Simulation summary

Task: estimate the LC-ωPBE-D3(BJ)/SMD//B3LYP-D4 result for the aqueous cleavage of the Si-O bond of SiF3-OSiH3 (a cluster model of SiO2) by H3PO4 (3 further explicit waters, etchant at 1 mol/L, associative path) (remark: this method missed its lab check).
Answer: complexation free energy at 25 °C (reactant complex minus separated reactants) 29.3 kJ mol⁻¹, ΔG of the first intermediate (adduct) vs. separated reactants at 25 °C 14.6 kJ mol⁻¹, Gibbs free energy of TS2 (Si–O bond formation) relative to the separated reactants at 25 °C 26.6 kJ mol⁻¹, Gibbs free energy of the second intermediate (adduct) relative to the separated reactants at 25 °C 12.0 kJ mol⁻¹, ΔG(separated reactants → adduct IM3) at 25 °C 18.2 kJ mol⁻¹ and ΔG(separated reactants → TS4) at 25 °C (H transfer with Si–O bond breaking) 48.5 kJ mol⁻¹

Q: What does LC-ωPBE-D3(BJ)/SMD//B3LYP-D4 give for the aqueous cleavage of the Ge-Ge bond of GeH3-GeH3 (a cluster model of germanium) by HF2⁻ (3 further explicit waters, etchant at 1 mol/L, direct path with no adduct) (remark: this method missed its lab check)?
A: The complexation free energy at 25 °C (reactant complex minus separated reactants) is 28.9 kJ mol⁻¹, the Gibbs free energy of the intermediate (bond cleaved, new group on the central atom) relative to the separated reactants at 25 °C is 166.1 kJ mol⁻¹ and the Gibbs free energy change from the separated reactants to the product complex at 25 °C is 31.5 kJ mol⁻¹.

Task: estimate the ωB97M-V/SMD//B3LYP-D4 result for the aqueous cleavage of the Si-C bond of SiF3-CH3 (a cluster model of a low-k organosilicate) by F⁻ (1 further explicit water, etchant at 1 mol/L, associative path) (remark: this method missed its lab check; with so few waters the separated reactants lie too high, so the etchant seems too reactive).
Answer: complexation free energy at 25 °C (reactant complex minus separated reactants) 29.9 kJ mol⁻¹, ΔG of the first intermediate (adduct) vs. separated reactants at 25 °C -46.8 kJ mol⁻¹, Gibbs free energy of the second intermediate (adduct) relative to the separated reactants at 25 °C -13.2 kJ mol⁻¹, Gibbs energy of the third transition state relative to the separated reactants (Si-C breaks and H transfer, 25 °C) 83.8 kJ/mol and Gibbs free energy change from the separated reactants to the product complex at 25 °C -144.1 kJ mol⁻¹

Task: estimate the PBE0-D3(BJ)/SMD//B3LYP-D4 result for the aqueous cleavage of the Si-O bond of SiF3-OSi(OH)3 (a cluster model of SiO2) by H2PO4⁻ (3 further explicit waters, etchant at 1 mol/L, associative path) (remark: this method missed its lab check).
Answer: complexation free energy at 25 °C (reactant complex minus separated reactants) -10.5 kJ mol⁻¹, ΔG of the first intermediate (adduct) vs. separated reactants at 25 °C -28.6 kJ mol⁻¹, Gibbs free energy of TS2 (Si–O bond formation) relative to the separated reactants at 25 °C -0.6 kJ mol⁻¹, Gibbs free energy of the second intermediate (adduct) relative to the separated reactants at 25 °C -10.3 kJ mol⁻¹, ΔG(separated reactants → adduct IM3) at 25 °C -5.0 kJ mol⁻¹ and free energy of the H-transfer transition state TS4 relative to the isolated reactants at 25 °C 7.8 kJ mol⁻¹

Q: What does r²SCAN-D4/SMD//B3LYP-D4 give for the aqueous reaction of H2O2 with Ge(GeH3)3-GeH3 (a model cluster for germanium) that oxidizes the Ge–Ge bond (one-step oxidation, [etchant] = 1 M, 3 extra explicit H2O) (remark: this method missed its lab check)?
A: The complexation free energy at 25 °C (reactant complex minus separated reactants) is 26.6 kJ mol⁻¹, the Gibbs energy of the transition state relative to the separated reactants (2 Ge-O bonds form, Ge-Ge breaks, O-O breaks and H transfer, 25 °C) is 111.9 kJ/mol and the Gibbs free energy change from the separated reactants to the product complex at 25 °C is -313.5 kJ mol⁻¹.

Task: estimate the PBE0-D3(BJ)/SMD//B3LYP-D4 result for Si–O bond cleavage in Si(OH)3-OSiH3 (SiO2 cluster model) by OH⁻ and N(CH3)4⁺ in aqueous solution (microsolvated by 3 additional H2O, c(preassociated etchant) = 1 mol/L, associative path) (remark: this method missed its lab check).
Answer: complexation free energy at 25 °C (reactant complex minus separated reactants) -25.2 kJ mol⁻¹, Gibbs free energy of the first transition state (Si-O bond formation) relative to the separated reactants at 25 °C 34.1 kJ mol⁻¹, Gibbs free energy of the intermediate (adduct) relative to the separated reactants at 25 °C 7.7 kJ mol⁻¹, ΔG(isolated reactants → transition state 2) for cleavage of the Si–O bond at 25 °C 26.5 kJ mol⁻¹ and Gibbs free energy change from the separated reactants to the product complex at 25 °C -29.1 kJ mol⁻¹

Task: estimate the r²SCAN-D4/SMD//B3LYP-D4 result for Sn(OH)2F–OSn(OH)3 + H3O⁺(aq) (Sn–O acid hydrolysis, SnO2 cluster model) (3 extra explicit H2O, [etchant] = 1 M, hydrolysis pathway) (remark: this method missed its lab check; includes the metal's uptake of water; the metal may hold too few waters; forms with a further bridge, which can be much lower, were left out).
Answer: complexation free energy at 25 °C (reactant complex minus separated reactants) -97.7 kJ mol⁻¹, G(TS) − ΣG(isolated reactants) for Sn–O bond cleavage at 25 °C -53.1 kJ mol⁻¹ and Gibbs free energy change from the separated reactants to the product complex at 25 °C -87.3 kJ mol⁻¹

Q: What does LC-ωPBE-D3(BJ)/SMD//B3LYP-D4 give for Ge–H bond cleavage in the germanium cluster model GeH(GeH3)F-H by OH⁻ in aqueous solution (3 additional explicit water molecules, 1 M etchant, associative mechanism) (remark: this method missed its lab check)?
A: The complexation free energy at 25 °C (reactant complex minus separated reactants) is 35.8 kJ mol⁻¹, the ΔG of the first intermediate (adduct) vs. separated reactants at 25 °C is 2.0 kJ mol⁻¹, the free energy of intermediate 2, with the bond cleaved and a new group on the centre, relative to the isolated reactants at 25 °C is 100.4 kJ mol⁻¹ and the Gibbs free energy change from the separated reactants to the product complex at 25 °C is -16.4 kJ mol⁻¹.

Task: estimate the r²SCAN-D4/SMD//B3LYP-D4 result for the aqueous-phase attack of the OH⁻ ion that cleaves the Si–N bond of Si(NH2)(OH)2-N(SiH3)2 (a cluster representing silicon nitride) (3 additional explicit water molecules, 1 M etchant, associative mechanism) (remark: this method missed its lab check).
Answer: complexation free energy at 25 °C (reactant complex minus separated reactants) -13.0 kJ mol⁻¹, activation free energy ΔG‡ from the isolated reactants to TS1 at 25 °C (H transfer with formation of the Si-O bond) 38.7 kJ mol⁻¹, ΔG of the first intermediate (adduct) vs. separated reactants at 25 °C 16.1 kJ mol⁻¹, relative Gibbs energy of TS2 (hydrogen transfer, 25 °C, separated reactants as zero) 24.8 kJ mol⁻¹, Gibbs free energy of the second intermediate (adduct) relative to the separated reactants at 25 °C 12.6 kJ mol⁻¹ and ΔG(separated reactants → adduct IM3) at 25 °C -5.9 kJ mol⁻¹

Q: What does r²SCAN-D4/SMD//B3LYP-D4 give for the reaction of the HF2⁻ anion with GeH2(SiH3)–OH (model compound for SiGe) that cleaves the Ge–O linkage in water (3 additional explicit water molecules, 1 M etchant, associative mechanism) (remark: this method missed its lab check)?
A: The complexation free energy at 25 °C (reactant complex minus separated reactants) is 14.3 kJ mol⁻¹, the ΔG of the first intermediate (adduct) vs. separated reactants at 25 °C is 35.1 kJ mol⁻¹, the ΔG(separated reactants → TS2) at 25 °C with 2 H transfers in TS2 is 39.2 kJ mol⁻¹, the Gibbs free energy of the second intermediate (adduct) relative to the separated reactants at 25 °C is 18.9 kJ mol⁻¹ and the Gibbs free energy change from the separated reactants to the product complex at 25 °C is 6.9 kJ mol⁻¹.

Task: estimate the r²SCAN-D4/SMD//B3LYP-D4 result for H2PO4⁻-mediated hydrolysis of the Si–O linkage in the SiO2 model compound Si(OH)2F-OSi(OH)3 under aqueous conditions (3 additional explicit water molecules, 1 M etchant, associative mechanism) (remark: this method missed its lab check).
Answer: complexation free energy at 25 °C (reactant complex minus separated reactants) -30.4 kJ mol⁻¹, Gibbs free energy of the first transition state (Si-O bond formation) relative to the separated reactants at 25 °C 15.8 kJ mol⁻¹, ΔG of the first intermediate (adduct) vs. separated reactants at 25 °C 5.4 kJ mol⁻¹, Gibbs free energy of the second intermediate (adduct) relative to the separated reactants at 25 °C 16.1 kJ mol⁻¹, relative Gibbs energy of the third transition state (hydrogen transfer, 25 °C, separated reactants = 0) 29.0 kJ mol⁻¹ and ΔG(separated reactants → adduct IM3) at 25 °C 28.6 kJ mol⁻¹

Q: What does ωB97M-V/SMD//B3LYP-D4 give for the aqueous cleavage of the Si-O bond of Si(OH)3-OSi(OH)3 (a cluster model of SiO2) by HF with H3O⁺ (3 further explicit waters, etchant at 1 mol/L, its parts already together, associative path) (remark: this method missed its lab check)?
A: The complexation free energy at 25 °C (reactant complex minus separated reactants) is 16.3 kJ mol⁻¹, the Gibbs free energy of the first transition state (Si-F bond formation and 2 H transfers) relative to the separated reactants at 25 °C is 58.0 kJ mol⁻¹, the ΔG of the first intermediate (adduct) vs. separated reactants at 25 °C is 12.6 kJ mol⁻¹, the ΔG(separated reactants → TS2) at 25 °C with 2 H transfers in TS2 is 40.8 kJ mol⁻¹, the Gibbs free energy of the second intermediate (adduct) relative to the separated reactants at 25 °C is 31.4 kJ mol⁻¹ and the relative Gibbs energy of the third transition state (hydrogen transfer, 25 °C, separated reactants = 0) is 35.3 kJ mol⁻¹.